{"formula": "indium gallium selenide InGaSe2", "sg": "P4/mmm", "xc": "DFT-LDA", "energy of formation [eV per atom]": -0.40}
{"formula": "SnGeSi2O8", "sg": "P3", "case": "+2.4% biaxial strain in the (0001) plane, other dimensions held", "xc": "HSE06@PBE", "calculated smallest direct gap [eV]": 5.345}
{"formula": "K2NiF4-type Ca2SiO4", "case": "+2% biaxial strain in the (110) plane", "xc": "GGA-PBEsol", "lowest optical phonon at the zone centre (negative if imaginary) [cm⁻¹]": 167.1, "mean electronic relative permittivity": 3.792, "long-wavelength refractive index (mean over directions)": 1.947, "experiment": "unstrained Ca2SiO4 (β (larnite), P21/c): refractive index 1.715 (at 589 nm)"}
{"formula": "tantalum nitride TaN", "sg": "P-62m", "case": "-1.5% biaxial strain in the (10-10) plane", "xc": "DFT-LDA", "density of states within about 0.2 eV of the Fermi level [states/eV per atom]": 0.099}
{"formula": "gallium aluminum nitride GaAl2N3", "sg": "P6_3mc", "xc": "PET-MAD-S 1.6 (machine-learned potential)", "energy of formation [eV per atom]": -1.32}
{"formula": "tin germanide SnGe", "sg": "P6_3/mmc", "case": "at 4.5 GPa", "xc": "MACE-MPA-0 (machine-learned potential)", "enthalpy relative to the zinc blende structure [meV/atom]": 59.37}
{"formula": "lithium cobalt nickel carbide Li2Co3Ni3C2", "sg": "P-4m2", "xc": "PET-OMat-S (machine-learned potential)", "remark": "without LO-TO splitting", "top optical phonon [cm⁻¹]": 734}
{"formula": "Mn3Fe2Ni5 intermetallic", "sg": "P4/mmm", "case": "+1.5% biaxial strain in the (001) plane", "xc": "GGA-PBE", "net moment [μB per atom]": 1.99}